1. Ba$_{4}$TeO$_{3}$ (Pm$\bar{3}$m, cubic): revPBE0 (remark: doubtful: it includes the strain energy of another functional's geometry) enthalpy of mixing ΔH$_{mix}$ from the Fm$\bar{3}$m end members BaO and BaTe 534.0 meV per atom